First-principles data

When Cl2 H3 Rb5 in C2/m is calculated with PBEsol, the average volume per atom is 30 A^3/atom.